First-principles data

With PET-OMat-S (machine-learned potential), we obtain for palladium silicide (Immm) a polycrystalline shear modulus in the Voigt-Reuss-Hill approximation of 44.95 GPa, a Young's modulus (Voigt–Reuss–Hill average) of 122.9 GPa, a Hill-averaged Poisson ratio of 0.367, a longitudinal acoustic velocity (polycrystalline average) of 4.805 km/s, a speed of sound (shear waves, polycrystal) of 2.201 km/s and a Debye temperature ΘD from the average sound velocity of 303.8 K. As measured, Pd2Si (P-62m) has a Debye temperature of 337 K (calorimetric, low-temperature specific heat).
Calculations on In4AlPN4 (Imm2) with PET-MAD-S 1.6 (machine-learned potential) yield a polycrystalline shear modulus in the Voigt-Reuss-Hill approximation of 54.26 GPa, a Young's modulus (Voigt–Reuss–Hill average) of 142.1 GPa, a frequency of the highest optical mode at Γ in the computed cell of 664.0 cm⁻¹, a mixing energy relative to In4AlP5 and In4AlN5 in the Imm2 structure of 98.43 meV per atom, a Hill-averaged Poisson ratio of 0.309 and a Vickers hardness (empirical model) of 8.194 GPa.
With SevenNet-l3i5+D3(BJ) (machine-learned potential), we obtain for LiSr2AsO (P4/mmm) a polycrystalline shear modulus in the Voigt-Reuss-Hill approximation of 33.15 GPa, a Young's modulus (Voigt–Reuss–Hill average) of 81.92 GPa, an elastic stiffness constant C11 of 101.6 GPa, an elastic stiffness constant C12 of 22.64 GPa, an elastic stiffness constant C13 of 31.16 GPa and an elastic stiffness constant C33 of 91.31 GPa.
With MACE-MPA-0 (machine-learned potential), we obtain for WMoRhRu (Pmmm) a polycrystalline shear modulus in the Voigt-Reuss-Hill approximation of 145.5 GPa, a Young's modulus (Voigt–Reuss–Hill average) of 375.7 GPa, a Hill-averaged Poisson ratio of 0.291, a longitudinal acoustic velocity (polycrystalline average) of 6.062 km/s, a speed of sound (shear waves, polycrystal) of 3.291 km/s and a Debye temperature ΘD from the average sound velocity of 443.8 K.
With PET-MAD-S 1.6 (machine-learned potential), we obtain for Zr5Zn (P4/mmm) a polycrystalline shear modulus in the Voigt-Reuss-Hill approximation of 24.41 GPa, a Young's modulus (Voigt–Reuss–Hill average) of 66.49 GPa, an elastic stiffness constant C11 of 119.5 GPa, an elastic stiffness constant C12 of 47.37 GPa, an elastic stiffness constant C13 of 75.88 GPa and an elastic stiffness constant C33 of 86.27 GPa.
With PET-OMat-S+D3(BJ) (machine-learned potential), we obtain for CaGaAlTe4 (P4/nbm) a polycrystalline shear modulus in the Voigt-Reuss-Hill approximation of 17.10 GPa, a Young's modulus (Voigt–Reuss–Hill average) of 43.23 GPa, an elastic stiffness constant C11 of 41.37 GPa, an elastic stiffness constant C12 of 26.73 GPa, an elastic stiffness constant C13 of 16.25 GPa and an elastic stiffness constant C33 of 77.77 GPa.
With PET-OMAD-S (machine-learned potential), we obtain for Pd9Al2Sn (P-3m1) a polycrystalline shear modulus in the Voigt-Reuss-Hill approximation of 55.57 GPa, a Young's modulus (Voigt–Reuss–Hill average) of 150.6 GPa, a frequency of the highest optical mode at Γ in the computed cell of 235.7 cm⁻¹, a Hill-averaged Poisson ratio of 0.355, a longitudinal acoustic velocity (polycrystalline average) of 4.817 km/s and a speed of sound (shear waves, polycrystal) of 2.286 km/s.
With BEEF-vdW, we obtain for TiPtSSe3 (Pm) a polycrystalline shear modulus in the Voigt-Reuss-Hill approximation of 13.88 GPa, a Young's modulus (Voigt–Reuss–Hill average) of 34.12 GPa and a Hill-averaged Poisson ratio of 0.229.
Calculations on Cs2SnTeO6 (R3) with SevenNet-l3i5 (machine-learned potential) yield a polycrystalline shear modulus in the Voigt-Reuss-Hill approximation of 21.29 GPa, a Young's modulus (Voigt–Reuss–Hill average) of 53.40 GPa, an elastic stiffness constant C11 of 120.5 GPa, an elastic stiffness constant C12 of 55.73 GPa, an elastic stiffness constant C13 of 18.08 GPa and an elastic stiffness constant C33 of 22.96 GPa.
With MACE-MPA-0 (machine-learned potential), we obtain for Ti2Bi5S12 (C2/m) a polycrystalline shear modulus in the Voigt-Reuss-Hill approximation of 12.41 GPa, a Young's modulus (Voigt–Reuss–Hill average) of 34.21 GPa, a Hill-averaged Poisson ratio of 0.378, a longitudinal acoustic velocity (polycrystalline average) of 3.417 km/s, a speed of sound (shear waves, polycrystal) of 1.512 km/s and a Debye temperature ΘD from the average sound velocity of 174.8 K.
With PET-OMat-S (machine-learned potential), we obtain for CaAsH (P21/m) a polycrystalline shear modulus in the Voigt-Reuss-Hill approximation of 21.89 GPa, a Young's modulus (Voigt–Reuss–Hill average) of 55.26 GPa, a Hill-averaged Poisson ratio of 0.262, a longitudinal acoustic velocity (polycrystalline average) of 4.511 km/s, a speed of sound (shear waves, polycrystal) of 2.561 km/s and a Debye temperature ΘD from the average sound velocity of 316.3 K.
Calculations on InGa2Sb3 (Cmc21) with PBEsol yield a polycrystalline shear modulus in the Voigt-Reuss-Hill approximation of 26.12 GPa, a Young's modulus (Voigt–Reuss–Hill average) of 66.31 GPa, a frequency of the highest optical mode at Γ in the computed cell of 215.4 cm⁻¹, a Hill-averaged Poisson ratio of 0.269, a Vickers hardness (empirical model) of 3.944 GPa and a longitudinal acoustic velocity (polycrystalline average) of 3.833 km/s.